The (112̄0) surface plane of TlScS₂ [P3m1, trigonal] was studied in r²SCAN+rVV10 (remark: perhaps lowered by a distortion), where its E_surf equals 0.6 J/m2.